Computed values

Q: What does r2SCAN+rVV10 give for monoclinic NaBe<sub>2</sub>F<sub>5</sub> (space group No. 5)?
A: The magnetic moment is 0.00 Bohr magnetons per atom.

Q: What does HSE06+D3 give for orthorhombic Sb<sub>2</sub>O<sub>3</sub> (space group No. 36)?
A: The magnetic moment is 0.00 Bohr magnetons per atom.